Computed values

At the TASK on r²SCAN geometries level, GaSb (space group F-43m) doped with 5.5×10²⁰ cm⁻³ Hg occupying 3.12% of the Ga sublattice (neutral dopant repeated periodically, cell clamped at the dopant-free r2SCAN+rVV10 lattice, SO coupling ignored) (remark: not checked against measurements) shows a Fermi level penetration into the valence band (rigid bands of the pure host, same hole density) of 0.272 eV and a rigid-band density of states at the Fermi level of the undoped host at the same hole concentration of 3.2e+21 per eV per cm³.

According to r²SCAN with HSE06 band edges, interstitial Co in HfZrO4 in Cmmm (remark: a lower state may be missing; a further charge may be stable) has a maximum stable charge state, q_max of 4 e and a minimum stable charge state of -1 e.

According to transition-state theory on RPBE with r²SCAN+rVV10's prefactor, a single Zr adatom at a close-packed step of Ir(100) (remark: the same calculation in r2SCAN+rVV10 missed its lab check on barriers) has a terrace hopping rate per path at 25 °C of 0.00022 s⁻¹, a terrace hopping rate per path at 100 °C of 0.38 s⁻¹, a terrace hopping rate per path at 250 °C of 1800 s⁻¹ and a terrace hopping rate per path at 400 °C of 200000 s⁻¹.

According to r²SCAN + one-dimensional multiphonon theory with HSE06 coupling, N on O's site next to Zn on Ga's site in InGaZnO4 in P2/m (with its cations ordered, on the O site with 2 Ga + 2 Zn neighbours at a mean 1.99 Å, net spin 2 μB at charge +2 and 1 μB at charge +1, in a metastable form at charge +2) (remark: one charge is never the lowest (negative U); from an extrapolated curve; other routes probably dominate; such values missed their lab check badly, and real capture can be far faster) has an electron trapping cross-section at 300 K, direct multiphonon mechanism, trap charge +2 before capture of 4e-15 cm².

According to r2SCAN, a Zn atom (bonded to 4 O; 3.00 Å from the defect) at an O vacancy (charge 0; the missing O was bonded to 2 Ga and 1 Zn; nearest metals Ga at 1.5 Å, Ga at 1.5 Å, Zn at 2.1 Å, Zn at 3.0 Å and Zn at 3.4 Å) in amorphous gallium-zinc oxide (1:5 Ga:Zn) (remark: such values missed their lab check; a learned potential made the glass) has a zinc-67 quadrupolar coupling C_Q of 46.6 MHz and an EFG tensor asymmetry of 0.32.

At the rev-vdW-DF2 level, N2O on the methylcyclopentadienyl-modified Rh(111) slab (initial MeCp surface density 1.9 per nm²) (in-plane cell area 1.57 nm²) (remark: this method missed its lab check on clean surfaces; the clean surface's cell may differ in width) shows a ΔΔE_ads vs. clean surface (positive = weaker binding) of -0.23 eV.

According to LC-ωPBE-D3(BJ)/SMD//B3LYP-D4, the aqueous oxidation of the Ge-H bond of GeH3-H by peracetic acid with HF (1 mol dm⁻³ preassociated etchant, 3 further water molecules treated explicitly, oxidation in one elementary step) (remark: this method missed its lab check; the change with temperature is unreliable; B3LYP-D4 and ωB97M-V disagree, so the saddle may be misplaced; ωB97M-V's barriers for Ge and SiGe are far above those from measured etch rates) has a per-bond log10 TST rate (rate in s⁻¹) for 1 M preassociated etchant at T = 80 °C of -11.3.

At the r²SCAN+rVV10 level, the reaction S (adatom) + Si (top layer) → S (top layer) + Si (adatom) (an adatom's exchange into the top layer) on clean Si(001)-2×1, strained by +3.0% in its plane (2.51 nm² cell) (remark: not checked against measurements; a bare dimer is flat rather than buckled in some state; on this stretched face a flat dimer may be lower) shows a ΔE_rxn of 1.35 eV and a reaction energy for forming the product at the most favorable site found of 0.85 eV.

According to ωB97M-V//ωB97X-D3(BJ), the gas-phase conversion of Zn(C2H5)(NH2) to Zn(NH2)2 via protonolysis by NH3 with release of C2H6 has an enthalpy of reaction at 298 K of -41.0 kJ mol⁻¹, a Gibbs free energy change for the reaction at 100 °C and 1 bar of -36.7 kJ mol⁻¹, a Gibbs free energy change for the reaction at 200 °C and 1 bar of -36.1 kJ mol⁻¹, a Gibbs free energy change for the reaction at 300 °C and 1 bar of -35.6 kJ mol⁻¹ and a Gibbs free energy change for the reaction at 400 °C and 1 bar of -35.2 kJ mol⁻¹.

At the TASK level, carbon substituting for oxygen together with added hydrogen near the amorphous HfO2/amorphous InGaZn4O7 interface (distance from interface 1 into the amorphous InGaZn4O7: 6.2 Å) (remark: one site in one model; one charge is only metastable; the glass itself may hold the carrier; includes a wider rearrangement of the stack; an unsure charge correction; the same calculation in HSE06 missed its lab check) shows an Et − Ev (+7/+5), a-InGaZn4O7 of 2.59 eV and an Et − Ev (+5/+4), a-InGaZn4O7 of 3.11 eV.

According to r2SCAN, an O atom (bonded to 1 Ga and 2 Zn; 3.48 Å from the defect) (the lower in shift of 2 such) at interstitial H (charge -1; as a hydroxyl; nearest metals Zn at 2.3 Å, Ga at 2.4 Å, Ga at 2.5 Å, Ga at 2.7 Å and Ga at 2.8 Å) in amorphous gallium-zinc oxide (2:1 Ga:Zn) (remark: not checked against measurements; a learned potential made the glass; metals trap two of the electrons; includes a lasting rearrangement of the glass; without the cell's charged background, about 0.2 eV higher per unit of positive charge; with the core hole its sign may differ) has an initial-state chemical shift of the O 1s binding energy from its mean in the defect-free film of -0.26 eV and an initial-state oxygen 1s core-electron binding energy minus that of the same atom without the defect of -0.01 eV.

At the DD-PBE0 on HSE06 geometries level, a Nb–Si defect pair (Nb_Hf–Si_Hf) in baddeleyite-type HfO2 (charge -2, spin 1/2, about C1 symmetry, nucleus: O with 1 Si at 1.65 Å, 1 Hf at 2.11 Å and 1 Nb at 2.16 Å, 2.16 Å from the atom with the most spin) (remark: may be spin-contaminated) shows a ¹⁷O Fermi contact term of 55.2 MHz, a ¹⁷O dipolar hyperfine coupling T (A∥ = a_iso + 2T) of 11.2 MHz, a CQ(¹⁷O) of -3.26 MHz and a Voronoi spin population of the atom of 0.016 electrons.

At the r²SCAN+rVV10 level, Cu_4 cluster on Si(100)-(2×1) with H on both dimer atoms, one apiece (adsorption only, no surface reaction) (remark: this method missed its lab check; an atom lies within the surface; rests on an intact structure that is metastable against reacting with the surface; the flat form isn't level) shows an energy of the non-flat (heaped or upright) geometry referenced to the flat-lying geometry of 0.16 eV.

According to r2SCAN, oxygen vacancy with incorporated sulfur near the interface between amorphous HfO2 and the amorphous In2O3 beneath it (distance from interface 1 into the amorphous In2O3: 2.4 Å) (remark: one site in one model; a metastable level in HSE06; the glass itself may hold the carrier; the passivant doesn't stay bonded at the defect; includes a wider rearrangement of the stack; the same calculation in HSE06 missed its lab check) has an Et − Ev (+5/+4), a-In2O3 of 0.63 eV.

According to HISS, Pb at the Zr position in monoclinic ZrO2 in P21/c, No. 14 (total magnetic moment 0 μB for q = 0 and 1 μB for q = -1) (remark: one charge is never the lowest (negative U); such values missed their lab check) has an E(q = 0, Req of q = -1) − E(q = 0, Req of q = 0) of 1.27 eV, a dimensionless Huang–Rhys coupling constant S for the defect relaxing in charge state 0 from its charge -1 geometry of 21, an energy of the effective phonon mode at charge 0, 1D configuration coordinate for the 0/-1 transition of 56 meV, an E(q = -1, Req of q = 0) − E(q = -1, Req of q = -1) of 1.29 eV, a dimensionless Huang–Rhys coupling constant S for the defect relaxing in charge state -1 from its charge 0 geometry of 23 and an energy of the effective phonon mode at charge -1, 1D configuration coordinate for the 0/-1 transition of 51 meV.

According to DLPNO-CCSD(T)/CBS//B3LYP-D4 plus ωB97M-V/SMD solvation with no outer waters and a literature proton hydration energy, the formation of neutral [Sn(NO3)(OH)(H2O)] plus H2O and H⁺ from the [Sn(NO3)(H2O)3]⁺ cation in water (ligand, in any protonation state: nitrate) (remark: the same calculation in ωB97M-V/SMD missed its lab check; the method's mean absolute error on like measurements is 4.4 log units) has an ionisation constant pKa at 25 °C of -0.7.